First-principles data

With r2SCAN meta-GGA, we obtain for an O atom (bonded to 1 In and 2 Ga; 3.87 Å from the defect) at interstitial H (charge -1; as H on metal; nearest metals Ga at 1.7 Å, Ga at 2.0 Å, Zn at 2.9 Å, Ga at 2.9 Å and Ga at 3.4 Å) in a-InGaZnO₄ (low density, 5.53 g/cc) (remark: such values missed their lab check; a learned potential made the glass; usually not the lowest form at this charge; includes a lasting rearrangement of the glass; the sign means little, as η is near 1) a ¹⁷O NMR quadrupolar coupling parameter C_Q of -3.69 MHz and a quadrupolar asymmetry of 0.92.